First-principles data

Within BEEF-vdW, ZnAg7 (Fm-3m) is found to have a cell volume per atom of 18.2 A^3/atom.
ordered HfS0.5Se0.5Te (Pmm2, No. 25) (1 GPa) was studied in HSEsol, where its calculated energy band gap equals 0.00 eV.